Computed values

Within DFT (PBEsol), GeNi$_4$Si (space group P4/mmm) is found to have a lowest optical phonon at the zone centre (negative if imaginary) of 147.1 cm⁻¹.
Sn3Ge2C (space group I-4m2) (+1% uniaxial strain along [001]) was studied in HSE06 hybrid DFT, where its lowest optical phonon at the zone centre (negative if imaginary) equals 52.84 cm⁻¹.
Bi$_2$O$_8$Sr$_3$ (space group R$\bar{3}$m) was studied in HISS+SOC, where its lowest optical phonon at the zone centre (negative if imaginary) equals -116.6 cm⁻¹.
Br$_4$InK$_2$Na (space group P2/m) was studied in DFT (PBEsol), where its lowest optical phonon at the zone centre (negative if imaginary) equals 33.93 cm⁻¹, its mean electronic relative permittivity equals 3.349 and its long-wavelength refractive index (mean over directions) equals 1.830.
AgPbF6 (space group P-1) (on the lattice of AgSnF6) was studied in DFT (PBEsol), where its lowest optical phonon at the zone centre (negative if imaginary) equals 81.27 cm⁻¹.
scandium aluminate (ScAlO$_3$) (space group P2$_1$/m) was studied in HSE06 hybrid DFT, where its lowest optical phonon at the zone centre (negative if imaginary) equals 126.4 cm⁻¹.
strontium disulfide (SrS$_2$) (space group I4/mcm) (at 3 GPa) was studied in r2SCAN meta-GGA, where its lowest optical phonon at the zone centre (negative if imaginary) equals 82.61 cm⁻¹, its mean lattice thermal conductivity at 300 K equals 6.539 W/(m K), its lattice thermal conductivity across the c axis at 300 K equals 6.592 W/(m K), its lattice thermal conductivity along the c axis at 300 K equals 6.434 W/(m K) and its mean lattice thermal conductivity at 300 K with a single isotope of each element equals 6.591 W/(m K).
Within r2SCAN meta-GGA, Co$_2$Ga$_3$Mn (space group P4/mmm) (-2.4% equibiaxial strain in (110)) is found to have a lowest optical phonon at the zone centre (negative if imaginary) of 106.7 cm⁻¹.
Within vdW-DF2, Pb2SiS4 (space group P21/m) is found to have a lowest optical phonon at the zone centre (negative if imaginary) of -55.02 cm⁻¹.
Within r2SCAN meta-GGA, PPdSr (space group I4$_1$md) (-1.5% uniaxial deformation along [100]) is found to have a lowest optical phonon at the zone centre (negative if imaginary) of 101.5 cm⁻¹.
Ga$_2$In$_3$Rh (space group Immm) was studied in HSEsol, where its lowest optical phonon at the zone centre (negative if imaginary) equals 32.65 cm⁻¹.
Within DFT (PBEsol), Al$_2$InN$_3$ (space group I$\bar{4}$m2) is found to have a lowest optical phonon at the zone centre (negative if imaginary) of 156.6 cm⁻¹, a mean lattice thermal conductivity at 300 K of 89.86 W/(m K), a lattice thermal conductivity across the c axis at 300 K of 109.5 W/(m K) and a mean lattice thermal conductivity at 300 K with a single isotope of each element of 90.44 W/(m K).
CdZn3Se3Te (space group R3m) was studied in SevenNet-l3i5 (machine-learned potential), where its lowest optical phonon at the zone centre (negative if imaginary) equals 46.39 cm⁻¹.
Within r2SCAN meta-GGA, Al$_7$InN$_8$ (space group P3m1) is found to have a lowest optical phonon at the zone centre (negative if imaginary) of 67.15 cm⁻¹, a mean lattice thermal conductivity at 300 K of 114.3 W/(m K), a lattice thermal conductivity across the c axis at 300 K of 155.2 W/(m K), a lattice thermal conductivity along the c axis at 300 K of 32.59 W/(m K) and a mean lattice thermal conductivity at 300 K with a single isotope of each element of 114.8 W/(m K).
Hg$_2$Se$_4$TeZn$_3$ (space group R3m) was studied in DFT (PBEsol), where its lowest optical phonon at the zone centre (negative if imaginary) equals 19.18 cm⁻¹.
CTaV (space group P31m) was studied in SevenNet-0 (machine-learned potential), where its lowest optical phonon at the zone centre (negative if imaginary) equals 86.87 cm⁻¹.